Simulation summary

[r2SCAN+D3(BJ)] α-Ga2O3 in R-3c, Re substituting for Ga, 1 in 16: total magnetization of the cell = 2.077 μB
[DFT (r2SCAN)] LiFeAl2O6 (lithium iron aluminum oxide) in C2/m, No. 12, Mn substituting for Fe, sublattice concentration 1/5 (remark: not the ground state): total magnetization of the cell = 14 μB, maximum local spin moment = 2.572 μB
[DFT (r2SCAN)] Rb2PbO3 (rubidium lead oxide) in Pnma, No. 62, In substituting for Pb, sublattice concentration 1/4: total magnetization of the cell = 1 μB, maximum local spin moment = 0.824 μB
[HSEsol] In2Ga3AlAs6 (indium gallium aluminum arsenide) in P2, No. 3, neutral vacant As site (next to 2 Ga and 2 In), 24 atoms/cell (remark: doubtful): total magnetization of the cell = 0.000 μB, maximum local spin moment = 0.000 μB
[r2SCAN+D3(BJ)-ATM] Sr2GeO4 in P21/c, Au substituting for Ge, 1 in 4: total magnetization of the cell = 1 μB, maximum local spin moment = 0.318 μB
[vdW-DF2] MgCd2ZnO4 (magnesium cadmium zinc oxide) in Cm, No. 8, neutral vacant Cd site (site 4 of 4), 32 atoms/cell: total magnetization of the cell = 1.996 μB, maximum local spin moment = 0.322 μB
[HISS] Zr2Sn2S7Se in P3m1, No. 156, Br substituting for S (site 5 of 7), with 3.57% bromine (remark: doubtful): total magnetization of the cell = 0.500 μB, maximum local spin moment = 0.051 μB
[DFT (PBEsol)] defect chalcopyrite ZnGa2Se4, Bi substituting for Zn, sublattice concentration 1/5: total magnetization of the cell = 0.926 μB, maximum local spin moment = 0.197 μB
[DFT (r2SCAN)] PdPbF6 (palladium lead fluoride) in R-3m, No. 166, neutral H interstitial defect, 32 atoms/cell: total magnetization of the cell = 1 μB, maximum local spin moment = 0.640 μB
[r2SCAN+rVV10] intermetallic YMnPt6 in P4/mmm, No. 123, Zn substituting for Pt (next to 4 Mn and 8 Pt), sublattice concentration 1/24 (remark: doubtful): total magnetization of the cell = 18.43 μB
[HLE17] chalcopyrite AgAlS2 in I-42d, Pb substituting for Al, 1 in 8: total magnetization of the cell = 1.01 μB, maximum local spin moment = 0.143 μB
[DFT (PBEsol)] NiNbO4 (nickel niobium oxide) in I4_1md, No. 109, neutral vacant Nb site, 36 atoms/cell (remark: doubtful: the moment doesn't fit the electron count, so bands are partly filled on this k-mesh): total magnetization of the cell = 4.482 μB, maximum local spin moment = 1.140 μB